Compound	Case	Theory	Remark	Relative energy with respect to the bulk rutile phase (P42/mnm) [meV per cation]	Parent-crystal energy referenced to the bulk P42/mnm rutile phase [meV per cation]
suspended 10-cation-layer-thick TiO2 membrane cut parallel to the (110) plane of anatase (I41/amd)	unpassivated	r²SCAN+rVV10	not checked against measurements; these methods wrongly put other TiO2 phases below rutile	475.6	-4.3